First-principles data

formula & case & method & remark & most stable defect charge state with the Fermi energy at the top of the silicon valence band [e] & stable defect charge at the n-type limit of the Si gap (EF = E_CBM) [e] \\
\hline
O vacancy complexed with added nitrogen near the interface of a Si4O5N2 film with its Si(001) substrate & distance from interface 1 into the amorphous Si4O5N2: 0.3 Å & HSE06 & one site in one model; shallow levels aren't counted & 1 & -1 \\